## GeSiTe₃ (R3̄, no. 148)
r2SCAN+rVV10 results
theoretical density: 4.83 g cm⁻³
decomposition energy (negative if stable): 22 meV/atom
cohesive energy Ec: 3.33 eV/atom

## Tl₂TiOS₂ (P2₁/c, no. 14)
r2SCAN+rVV10 results
theoretical density: 5.95 g cm⁻³
decomposition energy (negative if stable): 65 meV/atom
cohesive energy Ec: 4.51 eV/atom

## BiMgSeI₃ (P3m1, no. 156)
r2SCAN+rVV10 results
net magnetic moment μ: 0.00 μB/atom

## Pd₃As₂Se₈ (P3̄m1, no. 164)
HSE06 hybrid DFT results
calculated band gap: 1.03 eV

## CsPtIrTe₃ (C2/m, no. 12)
r2SCAN meta-GGA results
volume: 31.4 A^3/atom

## Ba₂LaAs₂Br(011̄2) (P3̄m1, no. 164)
r2SCAN meta-GGA results
surface energy per unit area: 0.40 J/m2

## SrZnBiH (P4/nmm, no. 129)
HSE06 hybrid DFT results
remark: with a line 83% as strong at 719 cm⁻¹
HSE06 frequency of the most intense IR mode: 756 cm-1

## MgSi10N14 (P21/m)
r2SCAN meta-GGA results
rigidity modulus: 100 GPa
Young's modulus E: 250 GPa

## Sc₃Si₅(202̄1) (P6̄2m, no. 189)
r2SCAN meta-GGA results
surface energy per unit area: 1.17 J/m2

## ordered Mg₀.₅Hg₀.₅SiAs₂ (I4̄, no. 82)
derived from AMSET without the carriers' screening of phonons (r2SCAN's bands fitted to HSE06's, with spin-orbit coupling), and from the phonons' Boltzmann equation (r2SCAN) results
dimensionless figure of merit at 300 K, optimised over hole concentration, using the computed phonon thermal conductivity: 0.10

## ordered ScTa₀.₁Nb₀.₉O₄ (C2, no. 5)
r2SCAN meta-GGA results
static relative permittivity: 89.9

## Fe₃Co₃Al₄Si₂ (Imm2, no. 44), spin-orbit: if heavy
phonons alone in r2SCAN, at 300 K results
intrinsic (phonon-limited) resistivity ρe-ph at T = 300 K (r²SCAN plus SOC correction, if any): 2.61 micro-ohm cm
conduction-electron mean free path at 300 K calculated with r2SCAN plus any correction for spin-orbit interaction: 79.1 nm

## Sc2TeS2 (Immm)
r2SCAN+rVV10 results
lattice thermal conductivity along the most conductive direction at 300 K (BTE, r2SCAN): 7.85 W/(m·K)

## TiPoO₄ (C2/c, no. 15)
r2SCANh results
electronic dielectric constant: 6.72
minimum optical phonon frequency at q = 0: 73 cm-1
highest Γ-point phonon frequency including LO–TO splitting: 752 cm-1

## AuScS₂ (R3̄m, no. 166)
r2SCANh results
volume: 22.7 A^3/atom

## zircon-type ZrSiO₄, temperature: 300, grain: 20
r2SCAN meta-GGA results
lattice thermal conductivity along the most conductive direction at 300 K (BTE, r2SCAN): 24.16 W/(m·K)
lattice contribution to the thermal conductivity at 300 K (directional average, single isotope per element, r2SCAN + BTE): 21.94 W/(m·K)
relative weight of four-phonon processes in the scattering of heat-conducting phonons at 300 K (r2SCAN Boltzmann transport): 3.7 %
κ-weighted median phonon MFP (r2SCAN, BTE, 300 K): 54.3 nm
lattice contribution to the thermal conductivity along a at 300 K (Boltzmann transport, r2SCAN functional): 20.19 W/(m·K)
lattice thermal conductivity along the b axis at 300 K (BTE, r2SCAN): 20.19 W/(m·K)
lab value: thermal conductivity = 0.0401 W/(cm K) (zircon, single crystal, in the basal plane, 318.7 K, natural crystal with some impurity)

## KBiCl₄ (P1̄, no. 2)
DD-r2SCANH with spin-orbit coupling results
calculated band gap: 4.76 eV

## Sr3Ga2P4 (C2/c)
HSE06 hybrid DFT results
largest principal value of the lattice thermal conductivity tensor at 300 K (HSE06, phonon BTE): 2.44 W/(m·K)

## BAs (P4₂/mnm, no. 136), carriers: holes
PBEsol, with HSE06's band energies results
hole mobility μh along the most favorable axis, calculated with full matrix elements: 5300 cm²/Vs
hole mobility perpendicular to the c axis in a tetragonal, trigonal or hexagonal crystal: 5300 cm²/Vs
mobility of holes in the c direction for tetragonal, trigonal or hexagonal symmetry: 2200 cm²/Vs
p-type weighted mobility μp(md*/m0)^(3/2): 930 cm²/Vs
hole momentum relaxation time: 940 fs
thermopower magnitude at a hole density of 10¹⁸ cm⁻³ from the same model: 290 μV/K

## BaLa₂ZnTeS₄ (I4/mcm, no. 140)
r2SCAN meta-GGA results
formation energy from the elements: -2.00 eV/atom

## Lu₂GeI₂ (R3̄m, no. 166)
r2SCAN+D4 results
rigidity modulus: 16 GPa
Young's modulus E: 40 GPa

## MgZr2 (R-3m)
r2SCAN meta-GGA results
electron-phonon resistivity at 300 K: 57.8 micro-ohm cm

## ordered Mg₀.₅Zn₀.₅AlSbTe (P2₁, no. 4)
r2SCAN meta-GGA results
volume: 30.3 A^3/atom

## Ba₆CoSc₂Ta₃O₁₈ (P3̄m1, no. 164)
HSE06 hybrid DFT results
calculated band gap: 4.06 eV